First-principles data

monoclinic SSe$_4$Te$_3$Ti$_2$Zr$_2$ (Pm, No. 6)
functional: r²SCAN+D3(BJ)
density of states N(E) averaged over approximately E$_F$ ± 0.4 eV: 0.298 states/eV per atom
ΔE$_{mix}$ vs. P2/m ZrTiSe$_2$S$_2$ and P2/m ZrTiTe$_2$Se$_2$: 11.13 meV/atom

trigonal CrMo$_2$N$_4$Ru (P$\bar{3}$m1, No. 164), O$_{\mathrm{N}}$ defect (next to 3 Mo and 3 Ru), 1-in-16 replacement
functional: DFT (r2SCAN)
density of states N(E) averaged over approximately E$_F$ ± 0.4 eV: 0.515 states/eV per atom
spin polarization near E$_F$: -10.54 %
net μ$_{spin}$ per cell: 5.684 μ_B
max. atomic spin moment m$_s$: 2.273 μ_B

orthorhombic AgCu$_6$Ga (Amm2, No. 38)
functional: DFT-PBEsol
density of states N(E) averaged over approximately E$_F$ ± 0.4 eV: 0.276 states/eV per atom

Pt2PdNi9 (P4/mmm), neutral Pd vacancy, 48-atom cell
functional: BEEF-vdW
density of states N(E) averaged over approximately E$_F$ ± 0.4 eV: 1.464 states/eV per atom
spin polarization near E$_F$: -61.09 %
net μ$_{spin}$ per cell: 28.05 μ_B
max. atomic spin moment m$_s$: 0.721 μ_B

Ca2PtAl3 (P63/mmc), neutral Al-on-Pt antisite, 36-atom cell
functional: DFT-PBEsol
density of states N(E) averaged over approximately E$_F$ ± 0.4 eV: 0.370 states/eV per atom

tetragonal CaIr$_2$Si$_2$Sr (P4mm, No. 99), Ni$_{\mathrm{Ir}}$ defect, 1-in-8 replacement
functional: r²SCAN+rVV10
density of states N(E) averaged over approximately E$_F$ ± 0.4 eV: 0.457 states/eV per atom

tetragonal As$_4$Ca$_2$Ni$_3$Pd (P$\bar{4}$m2, No. 115)
functional: DFT (r2SCAN)
density of states N(E) averaged over approximately E$_F$ ± 0.4 eV: 0.540 states/eV per atom

Y3Rh (Pnma)
functional: DFT-PBEsol
density of states N(E) averaged over approximately E$_F$ ± 0.4 eV: 1.081 states/eV per atom

tetragonal CaMg$_4$Sn$_3$ (P4/mmm, No. 123)
functional: SCAN
density of states N(E) averaged over approximately E$_F$ ± 0.4 eV: 0.224 states/eV per atom

hexagonal Pd$_3$Pt (P$\bar{6}$m2, No. 187), Au$_{\mathrm{Pt}}$ defect, Au doping level: 11.1%
functional: DFT (r2SCAN)
density of states N(E) averaged over approximately E$_F$ ± 0.4 eV: 1.659 states/eV per atom

cubic CaCo$_3$O$_{12}$V$_4$ (Im$\bar{3}$, No. 204), neutral Co$_{\mathrm{V}}$ defect, 40-site supercell
functional: DFT (LDA)
density of states N(E) averaged over approximately E$_F$ ± 0.4 eV: 0.950 states/eV per atom
spin polarization near E$_F$: -49.05 %
net μ$_{spin}$ per cell: 14.36 μ_B
max. atomic spin moment m$_s$: 1.797 μ_B

Co2AuSi4 (R-3m), Ga substituting for Si (10-fold site), 1 in 16
functional: MS2
density of states N(E) averaged over approximately E$_F$ ± 0.4 eV: 0.378 states/eV per atom

tetragonal LaMg$_2$Si$_2$ (P4/mmm, No. 123), Zn$_{\mathrm{Si}}$ defect, 1-in-16 replacement
functional: r²SCAN+SOC
density of states N(E) averaged over approximately E$_F$ ± 0.4 eV: 0.319 states/eV per atom

RhZn2Al6 (P31m)
functional: HISS
density of states N(E) averaged over approximately E$_F$ ± 0.4 eV: 0.272 states/eV per atom

trigonal MoS$_3$SeTa (P$\bar{3}$m1, No. 164), neutral Se$_{\mathrm{S}}$ defect (site 3 of 3), 36-site supercell
functional: DFT (r2SCAN)
density of states N(E) averaged over approximately E$_F$ ± 0.4 eV: 0.317 states/eV per atom

trigonal CGaMnMo (P$\bar{3}$m1, No. 164), Sn$_{\mathrm{Ga}}$ defect, 1-in-8 replacement
functional: DFT (r2SCAN)
density of states N(E) averaged over approximately E$_F$ ± 0.4 eV: 0.437 states/eV per atom
spin polarization near E$_F$: -21.13 %
net μ$_{spin}$ per cell: 18.63 μ_B
max. atomic spin moment m$_s$: 2.577 μ_B

CrPd5P (P4/mmm)
functional: hybrid DFT (HSE06)
remark: doubtful: the cells may be in different spin or electronic states, so their differences needn't come from the stated change
density of states N(E) averaged over approximately E$_F$ ± 0.4 eV: 0.312 states/eV per atom
spin polarization near E$_F$: 44.07 %
max. atomic spin moment m$_s$: 3.813 μ_B

hexagonal CGe$_3$Y$_5$ (P6$_3$/mcm, No. 193), Zn$_{\mathrm{Ge}}$ defect, 1-in-12 replacement
functional: DFT (LDA)
density of states N(E) averaged over approximately E$_F$ ± 0.4 eV: 0.528 states/eV per atom

orthorhombic Cu$_5$GePt$_2$ (Pbam, No. 55)
functional: MS-PBEl
density of states N(E) averaged over approximately E$_F$ ± 0.4 eV: 0.326 states/eV per atom

orthorhombic Co$_3$Fe$_4$Ni (Pmmm, No. 47), neutral V$_{\mathrm{Co}}$ defect (14-fold site), 32-site supercell
functional: DFT (r2SCAN)
density of states N(E) averaged over approximately E$_F$ ± 0.4 eV: 0.697 states/eV per atom
spin polarization near E$_F$: -60.28 %
net μ$_{spin}$ per cell: 72.04 μ_B
max. atomic spin moment m$_s$: 3.178 μ_B

trigonal Ba$_3$O$_9$ScTi$_2$ (P$\bar{3}$m1, No. 164), neutral V$_{\mathrm{Ti}}$ defect, 30-site supercell
functional: SOGGA
remark: doubtful: a missing or small moment may come from starting with too little spin, or none
density of states N(E) averaged over approximately E$_F$ ± 0.4 eV: 0.612 states/eV per atom
spin polarization near E$_F$: -4.42 %
net μ$_{spin}$ per cell: 0.239 μ_B
max. atomic spin moment m$_s$: 0.052 μ_B

hexagonal Nb$_3$Se$_4$ (P6$_3$/m, No. 176)
functional: DFT-PBEsol
density of states N(E) averaged over approximately E$_F$ ± 0.4 eV: 0.410 states/eV per atom

MoRh4 (C2/m), W substituting for Mo, 1 in 6
functional: hybrid DFT (HSE06)
density of states N(E) averaged over approximately E$_F$ ± 0.4 eV: 0.804 states/eV per atom

LaAg8Cu4 (C2/m)
functional: vdW-DF-C09
density of states N(E) averaged over approximately E$_F$ ± 0.4 eV: 0.356 states/eV per atom

Zr2Co3Ni3 (Pmmm)
functional: DFT (r2SCAN)
density of states N(E) averaged over approximately E$_F$ ± 0.4 eV: 0.483 states/eV per atom
spin polarization near E$_F$: -73.88 %
max. atomic spin moment m$_s$: 1.158 μ_B

tetragonal ScSiZr (P4/nmm, No. 129), neutral Zr$_{\mathrm{Sc}}$ defect, 24-site supercell
functional: DFT (r2SCAN)
density of states N(E) averaged over approximately E$_F$ ± 0.4 eV: 0.724 states/eV per atom

rhombohedral Pt$_4$Th$_3$ (R$\bar{3}$, No. 148), Ir$_{\mathrm{Pt}}$ defect (site 3 of 3), Ir doping level: 6.25%
functional: hybrid DFT (HSE06)
density of states N(E) averaged over approximately E$_F$ ± 0.4 eV: 0.485 states/eV per atom

triclinic CGe$_{10}$Si$_5$ (P1, No. 1), neutral V$_{\mathrm{Si}}$ defect (site 1 of 5), 32-site supercell
functional: HISS
remark: doubtful: the average over energy may be far from the value at the Fermi level itself, and can even change the other way
density of states N(E) averaged over approximately E$_F$ ± 0.4 eV: 0.052 states/eV per atom

RhPdCuIn (F-43m)
functional: r²SCAN+D3(BJ)-ATM
density of states N(E) averaged over approximately E$_F$ ± 0.4 eV: 0.307 states/eV per atom

tetragonal Si$_2$VZr$_2$ (P4/mbm, No. 127), neutral v$_{\mathrm{Zr}}$ defect, 30-site supercell
functional: r²SCAN-L
density of states N(E) averaged over approximately E$_F$ ± 0.4 eV: 0.752 states/eV per atom

tetragonal FeMn$_5$Ni$_4$ (P4/m, No. 83)
functional: DFT (r2SCAN)
density of states N(E) averaged over approximately E$_F$ ± 0.4 eV: 0.400 states/eV per atom
spin polarization near E$_F$: -22.45 %
max. atomic spin moment m$_s$: 3.770 μ_B

Ti2AlN (P63/mmc)
functional: BLYP
density of states N(E) averaged over approximately E$_F$ ± 0.4 eV: 0.453 states/eV per atom